First-principles data

the gas-phase protolysis Mo(CH2CHCH2)Cp(CO)2 + H2O2 → Mo(OOH)Cp(CO)2 + CH3CHCH2
functional: r²SCAN-D4//ωB97X-D3(BJ)
remark: the same calculation in ωB97M-V missed its lab check on activation energies; part of the path wasn't followed, so the barrier may be higher
enthalpy of the singlet transition state relative to the separated reactants at 298 K: 59.2 kJ/mol

reaction VOCl3(g) + Si2Cl6(g) → VO(SiCl3)Cl2(g) + SiCl4(g)
functional: PBE0-D3(BJ)//ωB97X-D3(BJ)
remark: not checked against measurements
enthalpy of the singlet transition state relative to the separated reactants at 298 K: 214.6 kJ/mol

the gas-phase oxygen transfer Rh(acac) + N2O → RhO(acac) + N2, acac: acetylacetonate
functional: PW6B95-D3(BJ)//ωB97X-D3(BJ)
remark: the same calculation in ωB97M-V missed its lab check on activation energies; a ground state's spin is unsure; a lower saddle may exist; a far lower saddle may exist
activation enthalpy at 298 K relative to the separated reactants on the triplet surface: 4.6 kJ/mol

gas-phase reaction RhF6 + CH3CH2OH → Rh(CH3CH2O)F5 + HF
functional: r²SCAN-D4//ωB97X-D3(BJ)
remark: the same calculation in ωB97M-V missed its lab check on activation energies
ΔH_act at 298 K (quartet PES, separated reactants as zero): 26.8 kJ/mol

ligand redistribution PtH(CH3)(CO)2(g) + BH3(g) → PtH2(CO)2(g) + BH2CH3(g)
functional: r²SCAN-D4//ωB97X-D3(BJ)
remark: not checked against measurements
enthalpy of the singlet transition state relative to the separated reactants at 298 K: -8.6 kJ/mol

the gas-phase protolysis Ta((CH3)3CN)(N(CH3)2)3 + CH3CH(CH3)OH → Ta(CH3CH(CH3)O)((CH3)3CN)(N(CH3)2)2 + HN(CH3)2
functional: PW6B95-D3(BJ)//ωB97X-D3(BJ)
remark: the same calculation in ωB97M-V missed its lab check on activation energies
enthalpy of the singlet transition state relative to the separated reactants at 298 K: -23.4 kJ/mol

the gas-phase ligand exchange MoH2Cp2 + Al(N(CH3)2)3 → MoH(N(CH3)2)Cp2 + AlH(N(CH3)2)2
functional: PBE0-D3(BJ)//ωB97X-D3(BJ)
remark: not checked against measurements; the saddle lies below the separated products
enthalpy of the singlet transition state relative to the separated reactants at 298 K: 94.8 kJ/mol

gas-phase reaction BI2CH3 + HI → BI3 + CH4
functional: ωB97M-V//ωB97X-D3(BJ)
remark: this method missed its lab check on activation energies
enthalpy of the singlet transition state relative to the separated reactants at 298 K: 117.4 kJ/mol

the gas-phase addition MoO2Br2 + HBr → MoO(OH)Br3
functional: r²SCAN-D4//ωB97X-D3(BJ)
remark: not checked against measurements; part of the path wasn't followed, so the barrier may be higher
enthalpy of the singlet transition state relative to the separated reactants at 298 K: 39.2 kJ/mol

gas-phase reaction SiCl4 + CH3C(O)OH → SiCl3OC(CH3)(O) + HCl
functional: r²SCAN-D4//ωB97X-D3(BJ)
remark: the same calculation in ωB97M-V missed its lab check on activation energies; part of the path wasn't followed, so the barrier may be higher
enthalpy of the singlet transition state relative to the separated reactants at 298 K: 44.9 kJ/mol

gas-phase reaction RuCl3F + HF → RuCl2F2 + HCl
functional: CCSD(T)//ωB97X-D3(BJ)
remark: the same calculation in ωB97M-V missed its lab check on activation energies; the saddle lies below the separated products; a ground state's spin is unsure; its basis overbinds saddles with such heavy atoms, so the barrier is probably too low
activation enthalpy at 298 K (from separated reactants, quintet path): 25.0 kJ/mol

gas-phase reaction InHF2 + H2 → InH2F + HF
functional: PBE0-D3(BJ)//ωB97X-D3(BJ)
remark: the same calculation in ωB97M-V missed its lab check on activation energies
enthalpy of the singlet transition state relative to the separated reactants at 298 K: 67.3 kJ/mol

gas-phase protolysis WH2Cp2 + CH3SH → WH(CH3S)Cp2 + H2
functional: PW6B95-D3(BJ)//ωB97X-D3(BJ)
remark: the same calculation in ωB97M-V missed its lab check on activation energies
enthalpy of the singlet transition state relative to the separated reactants at 298 K: 191.9 kJ/mol

the gas-phase protolysis Pt(CH3)3Cp + CH3SH → Pt(CH3S)(CH3)2Cp + CH4
functional: PBE0-D3(BJ)//ωB97X-D3(BJ)
remark: the same calculation in ωB97M-V missed its lab check on activation energies
enthalpy of the singlet transition state relative to the separated reactants at 298 K: 115.9 kJ/mol

formation of RuH(CH2CHCH2)2(OH) from Ru(CH2CHCH2)2 and H2O by gas-phase oxidative addition
functional: ωB97M-V//ωB97X-D3(BJ)
remark: this method missed its lab check on activation energies
enthalpy of the singlet transition state relative to the separated reactants at 298 K: 36.2 kJ/mol

gas-phase reaction SiHCl3 + CH3CH2OH → SiCl3OCH2CH3 + H2
functional: PBE0-D3(BJ)//ωB97X-D3(BJ)
remark: the same calculation in ωB97M-V missed its lab check on activation energies
enthalpy of the singlet transition state relative to the separated reactants at 298 K: 101.1 kJ/mol

gas-phase reaction MoCp2 + B(OH)(OSiH3)2 → MoH(OB(OSiH3)2)Cp2, second reactant: a molecular model of boron's hydroxyl; surface modeled: silica
functional: ωB97M-V//ωB97X-D3(BJ)
remark: not checked against measurements
enthalpy of the singlet transition state relative to the separated reactants at 298 K: 43.2 kJ/mol

the gas-phase protolysis Nb(CH3)3Cl2 + HI → Nb(CH3)2Cl2I + CH4
functional: PBE0-D3(BJ)//ωB97X-D3(BJ)
remark: the same calculation in ωB97M-V missed its lab check on activation energies
enthalpy of the singlet transition state relative to the separated reactants at 298 K: 22.2 kJ/mol

gas-phase reaction TaH2I3 + H2 → TaH3I2 + HI
functional: r²SCAN-D4//ωB97X-D3(BJ)
remark: the same calculation in ωB97M-V missed its lab check on activation energies; the saddle lies below the separated products
enthalpy of the singlet transition state relative to the separated reactants at 298 K: 143.3 kJ/mol

gas-phase protolysis Ni(EtCp)2 + N2H4 → Ni(NH2NH)(EtCp) + EtCpH, EtCpH: 1-ethylcyclopentadiene
functional: PBE0-D3(BJ)//ωB97X-D3(BJ)
remark: the same calculation in ωB97M-V missed its lab check on activation energies
enthalpy of the singlet transition state relative to the separated reactants at 298 K: 119.7 kJ/mol

gas-phase reaction Hf(CH3O)(MeCp)2(CH3) + SiH3NHSiH3 → Hf(N(SiH3)2)(CH3O)(MeCp)2 + CH4, second reactant: a molecular model of an imide bridge; surface modeled: silicon nitride
functional: ωB97M-V//ωB97X-D3(BJ)
remark: not checked against measurements
enthalpy of the singlet transition state relative to the separated reactants at 298 K: 70.7 kJ/mol

gas-phase reaction GeCl4 + PH3 → GeCl3PH2 + HCl
functional: r²SCAN-D4//ωB97X-D3(BJ)
remark: the same calculation in ωB97M-V missed its lab check on activation energies
enthalpy of the singlet transition state relative to the separated reactants at 298 K: 125.5 kJ/mol

vapor-phase oxidative addition reaction between Ir(acac)(CO)2 and PH3 yielding IrH(acac)(PH2)(CO)2, acac: acetylacetonate
functional: ωB97M-V//ωB97X-D3(BJ)
remark: this method missed its lab check on activation energies
enthalpy of the singlet transition state relative to the separated reactants at 298 K: 84.3 kJ/mol

gas-phase Cu(Me-amd) + H -> Cu(CH3NC(CH2)NCH3) + H2, Me-amd: N,N'-dimethylacetamidinate
functional: PW6B95-D3(BJ)//ωB97X-D3(BJ)
remark: the same calculation in ωB97M-V missed its lab check on activation energies
enthalpy of the doublet transition state relative to the separated reactants at 298 K: 21.4 kJ/mol